{"formula": "tetragonal SrZrO3", "xc": "DFT-HSE06", "calculated electronic band gap [eV]": 5.29}
{"formula": "GeSi2O6", "sg": "C222, orthorhombic", "case": "12 GPa", "xc": "DFT-r2SCAN", "remark": "doubtful", "hole eff. mass (directional harmonic avg.) [m₀]": 2.268}
{"formula": "HfSi3O8", "sg": "C2/m, monoclinic", "xc": "PBE0", "calculated min. direct gap [eV]": 5.991}
{"formula": "HfZr3O8", "sg": "I-42m", "xc": "SevenNet-l3i5+D3(BJ) (machine-learned potential)", "softest optical mode frequency at q = 0 (negative if unstable) [cm-1]": 60.26}